formula & symmetry & case & method & remark & result \\
\hline
ordered Ba0.5Sr0.5TiO3 & Fm-3m & +2.4% biaxial strain in the (001) plane & rigid-ion Morse (force field) & - & elastic strain energy 9.563 meV atom⁻¹; mean in-plane stress σ∥ (positive = tensile) 4.946 GPa \\
SrPd2As2 & I4/mmm & +1% biaxial strain in the (001) plane & GGA-PBEsol & - & elastic strain energy 1.110 meV atom⁻¹; mean in-plane stress σ∥ (positive = tensile) 1.165 GPa \\
ordered W0.75Mo0.25Si2 & C2/m & +3% biaxial strain in the (010) plane, other dimensions held & PET-OMat-S (machine-learned potential) & - & elastic strain energy 39.13 meV atom⁻¹; mean in-plane stress σ∥ (positive = tensile) 14.18 GPa \\
ordered PbS0.2Te0.8 & I4/mmm & -0.75% biaxial strain in the (001) plane & PET-OMat-S (machine-learned potential) & - & elastic strain energy 1.268 meV atom⁻¹; mean in-plane stress σ∥ (positive = tensile) -0.814 GPa \\
Al1 Bi1 Fe2 O6 & R3 & +1.5% uniaxial strain along [0001], other dimensions held & MACE-MPA-0 (machine-learned potential) & - & elastic strain energy 1.770 meV atom⁻¹; σ (uniaxial, tension positive) 3.211 GPa \\
Si5 Sn1 & P21/m & +2% biaxial strain in the (001) plane, other dimensions held & PET-MAD-S 1.6 (machine-learned potential) & - & elastic strain energy 9.951 meV atom⁻¹; mean in-plane stress σ∥ (positive = tensile) 3.449 GPa \\
AuSn8Sb & C222 & -1.5% biaxial strain in the (001) plane & PET-OMAD-S (machine-learned potential) & - & elastic strain energy 2.101 meV atom⁻¹; mean in-plane stress σ∥ (positive = tensile) -0.849 GPa \\
ordered Ta0.75Nb0.25C & C2/m & +2% biaxial strain in the (001) plane & PET-OMAD-S (machine-learned potential) & - & elastic strain energy 14.24 meV atom⁻¹; mean in-plane stress σ∥ (positive = tensile) 10.29 GPa \\
Cu1 Zr1 & Cm & +1% biaxial strain in the (010) plane & EAM (force field) & doubtful: it relaxed to a cell whose proportions differ from the given one's by over 8% & elastic strain energy 1.736 meV atom⁻¹; mean in-plane stress σ∥ (positive = tensile) 1.509 GPa \\
SnPb3O4 & I4mm & +2.4% biaxial strain in the (001) plane, other dimensions held & rev-vdW-DF2 & - & elastic strain energy 8.555 meV atom⁻¹; mean in-plane stress σ∥ (positive = tensile) 3.010 GPa \\
ordered WS0.5Se1.5 & P-6m2 & -3% uniaxial strain along [11-20], other dimensions held & PET-MAD-S 1.6+D3(BJ) (machine-learned potential) & - & elastic strain energy 12.15 meV atom⁻¹; σ (uniaxial, tension positive) -6.624 GPa \\
spinel ZnIn2O4 & - & -0.5% biaxial strain in the (001) plane & MACE-MPA-0 (machine-learned potential) & - & elastic strain energy 0.379 meV atom⁻¹; mean in-plane stress σ∥ (positive = tensile) -0.923 GPa \\